O2PdTi (R-3m) | r2SCAN+U | net magnetic moment μ: 0.0 μ_B/atom
Mn2Mo2Ru4SbTiZn2 (I4/mmm) | DFT (r2SCAN) | E_f: -0.2 eV atom⁻¹
CsCl-type CsAu (Pm-3m), (110) surface | DFT (r2SCAN) | ionization potential (IP): 3.8 eV; vs experimental value: CsAu (Pm-3m): ionisation energy = 4 eV (photoemission threshold)
Ba2V3(PF6)F18 (P1) | derived from DFT (r2SCAN) | band gap of the r2SCAN starting point for G0W0: 3.29 eV
TiTa4Se5S3 (P63mc) | r2SCAN+rVV10 (remark: the magnetic order is undecided) | net magnetic moment μ: 0.0 μ_B/atom
AlCrCuO4 (C2/c), start: HSE06 | DFT (HSE06) | bandgap of the HSE06 calculation used as input to G0W0: 2.51 eV
MoSr3Te5 (P63/mcm) | DFT (r2SCAN) | largest site-resolved magnetic moment: 2.13 μ_B | volume magnetization μ0M: 0.00 T | abs(P(EF)): 0.00 % | min(E_non-FM) − EFM: -154 meV per magnetic atom
BeCN2 (Cmc21) | r2SCAN+rVV10 | E_f: -0.6 eV atom⁻¹
wurtzite BP(11-20) surface (P63mc) | DFT (r2SCAN) | surface energy σ: 1.7 J/m2
orthorhombic perovskite CaMnO3 | r2SCAN+U | shear modulus G: 114 GPa | modulus of elasticity: 287 GPa
CoFeGe2 (P-3m1) | DFT (r2SCAN) | bulk modulus B: 129 GPa
Bi (P-3m1) | anisotropic Eliashberg theory in r2SCAN | anisotropic Eliashberg Tc (r2SCAN): 0.0 K; vs experimental value: Bi (amorphous): superconducting temperature = 6 K (approximate value)